Within DFT (r2SCAN), a Fe_Pd center (next to 8 Pd and 4 Ta) in TaPd6Te (space group P4/mmm) (1 in 24) is found to have a density of states within about 0.4 eV of the Fermi energy of 0.507 states/eV per atom, a spin polarization near the Fermi level of -11.38 %, a total magnetic moment per cell of 2.83 Bohr magnetons and a largest atomic spin magnetic moment of 3.068 Bohr magnetons.
An I_Se center (next to 3 Cd and 3 Pb) in Pb4CdSe2Te3 (space group Cm) (1 in 6) was studied in hybrid DFT (HSE06), where its substitution energy equals 0.61 eV.
Within MS0, the Co4Ni(1 0 0) surface (space group C2/m) (10.6 Å film) is found to have a net spin moment of 1.60 μB/atom.
Within DFT-PBEsol, the (001) surface of EuPtGe (space group P213) (6.5 Å film) (remark: doubtful: the cells may differ in a second way, such as a distortion that only some of them made, so their differences needn't come from the stated change) is found to have an average distance from each atom to its closest neighbor of 2.551 Å and a z_max − z_min of the slab's atomic positions of 5.996 Å.
Co11PbSi4 (space group Pm-3m) was studied in DFT-PBEsol, where its heat of formation equals -0.09 eV per atom.
Nb substituting for La in orthorhombic LaGaO3 (space group Pnma) (1 in 8) was studied in HISS (remark: doubtful), where its calculated largest spacing between adjacent energy levels near the Fermi level equals 3.005 eV. In the lab, undoped LaGaO3 (orthorhombic perovskite, Pnma) shows a band gap of 4.4 eV.
Within HSE06+D3(BJ), an ultrathin sheet of ordered Zr0.5Ti0.5SeTe (space group Pm) (2 layers) is found to have a density of states within about 0.2 eV of the Fermi energy of 0.115 states/eV per atom.
Within SevenNet-l3i5 (machine-learned potential), Ba2Bi2NiTe2O12 (space group R-3) is found to have an atomic volume of 14.2 Å³ per atom.
Within hybrid DFT (HSE06), a Zr_Hf center (site 1 of 2) in Hf2InC (space group R3m) (1 in 14) (remark: doubtful: it includes the strain energy of another functional's geometry) is found to have a substitution energy of -0.07 eV.
A La_V center in scheelite-type ScVO4 (space group I41/a) (1 in 8) was studied in DFT-PBEsol, where its total magnetic moment per cell equals 2 Bohr magnetons and its largest atomic spin magnetic moment equals 0.251 Bohr magnetons.
Within MACE-MPA-0+D3(BJ) (machine-learned potential), Al6P5Sb (space group C2) is found to have a heat of formation of -0.48 eV per atom.
Within vdW-DF3-opt2, a sheet of Hf3TiTe8 (space group R-3m) (3 layers) (remark: doubtful) is found to have a density of states within about 0.2 eV of the Fermi energy of 0.272 states/eV per atom.